DFT results

| Compound | Space group | Case | Method | Remark | Mean electron effective mass [m_e] |
|---|---|---|---|---|---|
| C16H16N2Se4 | P-1 | - | r²SCAN+D3(BJ) | doubtful | 2.41 |
| BaCuSeF | P4/nmm | - | DFT-PBEsol | - | 0.42 |
| SnRaLiNaTe4 | I-4, no. 82 | - | DFT-PBEsol | - | 0.50 |
| Ag5K7Sb4O16 | P2, no. 3 | - | DFT-PBEsol | - | 0.51 |
| TaNb2VO10 | Cm | at 8 GPa | DFT-PBEsol | - | 0.63 |
| C2Cl4 | P2_1/c, no. 14 | at p = 2 GPa | r²SCAN+D3(BJ) | doubtful: two programs disagree under rev-vdW-DF2 | 2.11 |
| KFeAlH6 | P312 | - | DFT-PBEsol | - | 1.40 |
| Sr2HfSe4 | P21/m | - | DFT-HSE06 | - | 0.58 |
| C2N2Se3 | Pnma, no. 62 | at p = 3 GPa | rVV10 | - | 0.60 |
| CsIBr | Cm, no. 8 | - | DFT-PBEsol | doubtful | 0.48 |
| Ga5N3O3 | Pmm2, no. 25 | constrained to the Al5N3O3 lattice | DFT-r2SCAN | - | 0.26 |
| KRbCl2F12 | R-3, no. 148 | -2% equibiaxial strain in (11-20) | DFT-PBEsol | doubtful | 2.81 |
| RaPbCl6 | R-3 | - | MS1 | doubtful | 0.69 |
| C10H12N2O8Te2 | P-1 | - | r²SCAN+D3(BJ) | doubtful | 2.42 |
| SrGeF6 | R-3, no. 148 | - | DFT-PBEsol | - | 0.68 |
| LaInS2 | R-3m | at 0.5 GPa | DFT-PBEsol | - | 1.12 |